Simulation summary

DFT-r2SCAN predicts that CuTi2O5 in C2/c, No. 15 has a d_NN(Ti–O) of 1.79 Å and a d_NN(Cu–O) of 1.98 Å.

DFT-r2SCAN gives magnesium selenate in Cmcm, No. 63 (T = 600 K) a cubic anharmonic force as a percentage of the harmonic force at classical thermal displacements of 20, a four-phonon scattering as a percentage of all scattering of heat-carrying phonons of 11 and an off-diagonal contribution to lattice thermal conductivity in percent of 12.

r2SCAN+rVV10 predicts that Cd2TeSe in R3m, No. 160 (T = 300 K) has a phonon thermal conductivity (κ_ph) of 3.4 W/(m·K), a lattice thermal conductivity without isotope scattering of 3.4 W/(m·K), a κ_lat (grain size 100 nm) of 2.0 W/(m·K), a lattice heat diffusivity of 2.6 mm²/s, a volumetric heat capacity at constant volume of 1.28 MJ/(m³ K) and a heat-capacity-weighted anharmonic phonon linewidth as a percentage of frequency of 3.3.

r2SCAN+rVV10 and r2SCAN gives Sr4SnS5 in I4, No. 79 an elastic constant C16 of -14.7 GPa.

r2SCAN+rVV10 gives 1T-zirconium ditelluride in P-3m1, No. 164 an rms vibrational amplitude of zirconium along a single axis at T = 0 K of 0.042 Å and an rms vibrational amplitude of tellurium along a single axis at T = 0 K of 0.038 Å.

DFT-r2SCAN predicts that Ba3SrMg4F16 in Cm, No. 8 has a powder d_eff of 0.05 pm/V, a maximum SHG coefficient d for parallel pump and harmonic polarizations of 0.08 pm/V and a Miller's rule coefficient Δ of 0.028 pm/V.

DFT-r2SCAN predicts that MgHfNi2Bi2 in I-42d has a root mean square atomic displacement (Bi, ∥ c, 298 K) of 0.071 Å and a Bi RMS displacement ⊥ c at 298 K of 0.072 Å.

r2SCAN+U predicts that Ni2Te3O8 in C2/c (at 600 K) has a cubic anharmonic force as a percentage of the harmonic force at classical thermal displacements of 21, a four-phonon scattering as a percentage of all scattering of heat-carrying phonons of 12 and an off-diagonal contribution to lattice thermal conductivity in percent of 26.